At the DFT-PBEsol level, Pt₃IrSi₄ (Pm, No. 6) shows a shortest distance from Ir to its first shell of neighbours of 2.398 Å and a longest distance from Ir to its first shell of neighbours of 2.921 Å.